First-principles data

According to r²SCAN, Zn at the [1-100](11-23) STGB in hcp Ru (tilt axis [1-100], boundary plane (11-23)) (Ru-site substitution, d = 3.1 Å from the GB plane, GB area per solute 0.83 nm²) (remark: this method missed its lab check) has a segregation energy from a substitutional site in bulk Ru (negative if bound) of -0.30 eV.